First-principles data

Compound; Space group; System; Functional; Result; experiment
beta-K2SO4-type Ba2SiO4; -; H_{O} (site 2 of 3), substituted fraction x = 1/16; HSE06; "unit cell dimension a 7.521 Å; lattice parameter b 5.809 Å; c-axis length 10.47 Å; d_avg (doped site to nearest atom) 1.532 Å; relative variation of the volume per atom 1.943 %"; -
C; #227; Sb_{C}, substituted fraction x = 1/32; rev-vdW-DF2; "calculated widest band gap in the vicinity of the Fermi level 3.828 eV; calculated E_gap (HOMO-LUMO) 0.000 eV"; undoped C (diamond, Fd-3m): band gap 5.45 eV
Cu2Ni3Ru2; #166; (11-20) surface plane, 6.5 Å thick film; r2SCAN; "N(E) within ~0.2 eV of EF 0.963 states/eV per atom; spin polarization P close to the Fermi level -42.75 %; largest local spin magnetic moment μ_spin 0.912 μ_B"; -
GaCoZr; #189; (10-10) surface plane, 13.9 Å thick film; r2SCAN; "mean nearest-neighbour (NN) spacing 2.498 Å; separation of the film's two opposite outermost atomic planes 12.15 Å; minimum interatomic distance 2.387 Å"; -
ScLa3O6; #148; neutral Va_{O} (next to 1 Sc), 40-atom supercell; DD-RSH-CAM; "calculated widest band gap in the vicinity of the Fermi level 4.274 eV; calculated E_gap (HOMO-LUMO) 2.399 eV"; -
GaZn3Cu; #63; -; r2SCAN; "unit cell dimension a 4.288 Å; lattice parameter b 11.61 Å; c-axis length 5.737 Å; ρ 7.662 g/cm³; mean nearest-neighbour (NN) spacing 2.523 Å; minimum interatomic distance 2.497 Å"; -
Hg5ZnTe6; P3m1; Cd substituting for Hg (site 3 of 5), 1 in 15; HSE06; "calculated widest band gap in the vicinity of the Fermi level 0.217 eV; calculated E_gap (HOMO-LUMO) 0.217 eV"; -
ZrS; #129; O_{S}, substituted fraction x = 1/16; r2SCAN; substitutional energy -0.86 eV; -